Computed values

Formula	System	Theory	Remark	Result
the reaction CH3C(CH2)C(CH3)CH3* → dmbd* + H* on Ru(10-11)	dmbd: 2,3-dimethylbutadiene	RPBE//rev-vdW-DF2	-	E$_a$ from the adsorbed reactant 0.36 eV
dissociation step *CC(O)O → *CO$_2$ + *C on the (211) facet of Rh	-	RPBE//rev-vdW-DF2	-	E$_a$ from the adsorbed reactant 0.77 eV
elementary step cyclo[C(CHCH$_2$)CHCHCHCH]* → cyclo[C(CHCH)CHCHCHCH]* + H* on the Mo(110) surface	-	rev-vdW-DF2	this method missed its lab check	E$_a$ from the adsorbed reactant 0.72 eV
the reaction SiI2OCH(CH2N(CH3)2)(CH3)* → dmap* + SiI2* on Ni-terminated δ-Ni2Si(100) (axes b < a < c)	dmap: 1-dimethylamino-2-propoxide	RPBE//rev-vdW-DF2	a lower path, on which other bonds change too, may exist	E$_a$ from the adsorbed reactant 1.28 eV
the reaction Al(hfac)(CH3)2* → Al(hfac)(CH3)* + CH3* on Al-terminated θ-CuAl2(001)	hfac: hexafluoroacetylacetonate	optB88-vdW//rev-vdW-DF2	the same calculation in rev-vdW-DF2 missed its lab check; the barrier may be too low, as DFT didn't follow the whole path	E$_a$ from the adsorbed reactant 0.56 eV; apparent activation energy relative to the gas-phase reactant -2.20 eV
CH$_3$C(O)NC(ads) → CH$_3$CO(ads) + CN(ads) on Ir(111)	-	rev-vdW-DF2	this method missed its lab check	E$_a$ from the adsorbed reactant 1.06 eV